{"formula": "Fe2Cr3O12", "sg": "P2_1/c", "xc": "r2SCAN+rVV10", "remark": "not the ground state", "mean atomic volume [A^3/atom]": 13.7}
{"formula": "SrCaIrGaO6", "sg": "Cm", "case": "+2% uniaxial strain parallel to [001]", "xc": "HSE06", "highest spin magnetic moment among all atomic sites [μ_B]": 1.237}
{"formula": "HfNi4Cd", "sg": "F-43m", "xc": "r2SCAN+rVV10", "D(E) averaged from about 0.2 eV below to about 0.2 eV above E_F [states/eV per atom]": 0.671}
{"formula": "PbH3BrClF", "sg": "Pnma", "case": "at 4 GPa", "xc": "r2SCAN+D3(BJ)", "m_e* [mₑ]": 0.92}
{"formula": "VAl4", "sg": "I4/m", "xc": "PET-OMat-S (machine-learned potential)", "lowest zone-centre optic mode frequency (negative when imaginary) [cm-1]": 200.2}
{"formula": "Sc3Cu2Hg", "sg": "P4/mmm", "xc": "r2SCAN", "a [angstrom]": 3.287, "c-axis length [angstrom]": 10.23, "D_calc [g/cm^3]": 6.950, "average nearest-neighbor distance [angstrom]": 2.847}
{"formula": "ZrTiO4", "sg": "I41md", "xc": "PBEsol+U", "reciprocal of the direction-averaged inverse hole effective mass [mₑ]": 1.995}
{"formula": "Ru6Al4SiGe", "sg": "C2/m", "xc": "TPSS", "R at 589 nm [%]": 30.85, "n(589 nm)": 2.774, "extinction coefficient k at 589 nm": 1.343, "n(193 nm)": 2.865, "extinction coefficient k at 193 nm": 1.626}
{"formula": "ordered In2Ga0.5Al0.5Pd", "sg": "P-6m2", "xc": "PET-OMat-S (machine-learned potential)", "C11 [GPa]": 74.39, "C12 [GPa]": 84.26, "C13 [GPa]": 47.16, "C33 [GPa]": 70.07, "C44 [GPa]": -0.82}
{"formula": "Ta2Cr3C2N3", "sg": "P3m1", "case": "-2.25% biaxial strain in the (0001) plane", "xc": "PET-OMAD-S (machine-learned potential)", "mean atomic volume [A^3/atom]": 8.9}
{"formula": "hematite (iron(III) oxide)", "case": "strained +3.38% in shear between [11-20] and [0001]", "xc": "MACE-MPA-0 (machine-learned potential)", "elastic strain energy [meV/atom]": 2.545, "shear stress component [GPa]": 2.214}
{"formula": "SiI3F", "sg": "Pnma", "case": "at 4.5 GPa", "xc": "r2SCAN+D3(BJ)", "a [angstrom]": 8.512, "lattice constant b [angstrom]": 10.41, "c-axis length [angstrom]": 6.599, "D_calc [g/cm^3]": 4.862, "average nearest-neighbor distance [angstrom]": 2.072}
{"formula": "HgSn3TeSe3", "sg": "Amm2", "xc": "r2SCAN", "D_calc [g/cm^3]": 6.885, "average nearest-neighbor distance [angstrom]": 2.892, "a [angstrom]": 4.213, "lattice constant b [angstrom]": 12.47, "c-axis length [angstrom]": 8.455, "average nearest-neighbor distance at the 6-coordinate Hg site [angstrom]": 3.065}
{"formula": "ZnNbF6", "sg": "Fm-3m", "xc": "PBEsol", "mean atomic volume [A^3/atom]": 15.8}
{"formula": "SrPdSn3", "sg": "I4mm", "xc": "r2SCAN", "C33 [GPa]": 91.37, "C44 [GPa]": 22.45, "Poisson's ratio (Hill)": 0.369, "polycrystalline longitudinal sound velocity [km/s]": 3.571, "transverse sound velocity v_t of the polycrystalline aggregate [km/s]": 1.627, "Debye temperature Θ_D from the average sound velocity [K]": 183.5}
{"formula": "Na2MgBr2Cl2", "sg": "I4/mmm", "xc": "r2SCAN+SOC", "m_e* [mₑ]": 0.36}
{"formula": "CdAl4Sb4Se", "sg": "R3m", "case": "+2.4% uniaxial strain along [11-20]", "xc": "PBEsol", "m_e* [mₑ]": 0.10}
{"formula": "Hf5PbSe8", "sg": "C2/m", "case": "+2% biaxial strain in the (100) plane, other dimensions held", "xc": "rVV10", "D(E) averaged from about 0.4 eV below to about 0.4 eV above E_F [states/eV per atom]": 0.530, "elastic strain energy [meV/atom]": 8.064, "mean in-plane stress (negative in compression) [GPa]": 2.493}
{"formula": "Mg2SnCdSe4", "sg": "C2/m", "xc": "PET-MAD-S 1.6 (machine-learned potential)", "bulk modulus B [GPa]": 60}
{"formula": "C7H6As2", "sg": "P2_1", "xc": "LDA", "calculated E_gap [eV]": 1.85}
{"formula": "MgHg3S4", "sg": "R3m", "xc": "PET-OMAD-S (machine-learned potential)", "lowest zone-centre optic mode frequency (negative when imaginary) [cm-1]": 19.25}
{"formula": "magnesium boron nitride (Mg3BN3)", "sg": "P4/mmm", "xc": "LDA", "formation energy from the elements [eV atom⁻¹]": -1.06}
{"formula": "Pb2SnS3", "sg": "Pmmn", "xc": "HSE06", "formation energy from the elements [eV atom⁻¹]": -0.50}
{"formula": "CsCrTeO6", "sg": "P312", "case": "at 5 GPa", "xc": "LAK", "calculated E_gap [eV]": 0.92}